According to DFT-PBEsol, rock-salt sodium fluoride has a TO phonon frequency at Γ of 240 1/cm. Measurements on NaF (Fm-3m) find a zone-centre TO phonon of 239 cm⁻¹ (table mostly at 300 K).
At the DFT (LDA) level, c-boron nitride shows a TO phonon frequency at Γ of 1068 1/cm. In the lab, it shows a zone-centre TO phonon of 1054.7 cm⁻¹ (cubic, zero-pressure intercept of linear pressure fit, Raman spectroscopy).
At the BLYP level, cubic niobium(IV) carbide shows a TO phonon frequency at Γ of 473 1/cm. As measured, NbC (Fm-3m) has a zone-centre TO phonon of 17 THz (zone-centre optical mode, TO and LO not distinguished).
At the PBE0 level, LiF (Fm-3m) shows a TO phonon frequency at Γ of 290 1/cm. When it is measured, the zone-centre TO phonon is 308 cm⁻¹ (rock-salt).
According to optB86b-vdW, cubic perovskite potassium magnesium trifluoride (remark: the highest polar mode's) has a TO phonon frequency at Γ of 463 1/cm.
At the LAK level, β-MnS (F-43m) shows a TO phonon frequency at Γ of 278 1/cm.
At the PBE+D3 level, xenotime yttrium orthophosphate (remark: the highest polar mode's) shows a TO phonon frequency at Γ of 1026 1/cm.
At the DFT-PBEsol level, corundum-type Mg4Ta2O9 (remark: the highest polar mode's) shows a TO phonon frequency at Γ of 750 1/cm.
At the r2SCAN0 level, Ag2WO4 (Pnn2) (remark: the highest polar mode's) shows a TO phonon frequency at Γ of 917 1/cm.
According to DFT-r2SCAN, scheelite-type BaMoO4 (I41/a) (remark: the highest polar mode's) has a TO phonon frequency at Γ of 814 1/cm.
According to BLYP, Cs2AgBiBr6 (Fm-3m) (remark: the highest polar mode's) has a TO phonon frequency at Γ of 112 1/cm.
According to vdW-DF2, anti-ReO3 cuprous nitride (remark: the highest polar mode's) has a TO phonon frequency at Γ of 542 1/cm.
According to r2SCAN+D4, huanzalaite (magnesium tungsten oxide) (remark: the highest polar mode's) has a TO phonon frequency at Γ of 879 1/cm.
According to HSE06+D3, α-cesium chloride (Pm-3m) has a TO phonon frequency at Γ of 102 1/cm. Experimentally, it has a zone-centre TO phonon of 101 cm⁻¹ (table mostly at 300 K).
According to r2SCAN+rVV10, spinel zinc thiochromite (remark: the highest polar mode's) has a TO phonon frequency at Γ of 376 1/cm.
According to RPBE, rock-salt cobalt monoxide has a TO phonon frequency at Γ of 293 1/cm. When CoO (Fm-3m) is measured, the zone-centre TO phonon is 349 cm⁻¹ (infrared).
According to DFT (LDA), orthorhombic NGO (remark: the highest polar mode's) has a TO phonon frequency at Γ of 601 1/cm.
According to RPBE, rock-salt PbTe (Fm-3m) (remark: negative for an imaginary frequency, though too near zero to be told from a real one) has a TO phonon frequency at Γ of -18.6 1/cm. Experimentally, PbTe (Fm-3m) has a zone-centre TO phonon of 32 cm⁻¹.
According to PBE+D3, zircon-type lutetium orthovanadate (I4_1/amd) (remark: the highest polar mode's) has a TO phonon frequency at Γ of 810 1/cm.
At the DFT-r2SCAN level, magnesia shows a TO phonon frequency at Γ of 399 1/cm. Experiment gives MgO (Fm-3m) a zone-centre TO phonon of 413.7 cm⁻¹ (single crystal, two-oscillator Lorentz fit, IR reflectance dispersion analysis).
At the PBE0 level, zinc-blende BP (F-43m) shows a TO phonon frequency at Γ of 846 1/cm. Measurements on it find a zone-centre TO phonon of 823 cm⁻¹ (sphalerite).
At the HSEsol level, kyawthuite (bismuth antimonate) (C2/c) (remark: the highest polar mode's) shows a TO phonon frequency at Γ of 733 1/cm.
According to revPBE+D3, Li2ZrF6 (P-31m) (remark: the highest polar mode's) has a TO phonon frequency at Γ of 476 1/cm.
At the DFT-PBE level, rock-salt potassium iodide shows a TO phonon frequency at Γ of 87.8 1/cm. When it is measured, the zone-centre TO phonon is 102 cm⁻¹ (NaCl type).
According to r2SCAN+D3, cubic tricobalt tetraoxide (remark: D3 may have made this false; the highest polar mode's) has a TO phonon frequency at Γ of 660 1/cm.
At the BLYP level, NaCl-type sodium bromide shows a TO phonon frequency at Γ of 106 1/cm. Experiment gives it a zone-centre TO phonon of 135 cm⁻¹ (far-infrared spectroscopy).
At the PBE+D3 level, bismuthinite (Bi2S3) (Pnma) (remark: the highest polar mode's) shows a TO phonon frequency at Γ of 291 1/cm.
At the DFT-PBEsol level, 1T-platinum(IV) sulfide (remark: the highest polar mode's) shows a TO phonon frequency at Γ of 322 1/cm.
According to HSEsol, orthorhombic yttrium orthoferrite (Pnma) (remark: the highest polar mode's) has a TO phonon frequency at Γ of 567 1/cm.
According to PET-OMAD, harmonic, on a structure that the potential relaxed and DFT didn't, aluminum arsenide has a TO phonon frequency at Γ of 350 1/cm. When it is measured, the zone-centre TO phonon is 364 cm⁻¹ (300 K).
According to PBE+D3, fluorite CdF2 (Fm-3m) has a TO phonon frequency at Γ of 206 1/cm. In the lab, CdF2 (Fm-3m) shows a zone-centre TO phonon of 202 cm⁻¹ (fluorite, infrared-active F1u mode).
At the LAK level, calcia shows a TO phonon frequency at Γ of 284 1/cm. When it is measured, the zone-centre TO phonon is 300 cm⁻¹ (infrared).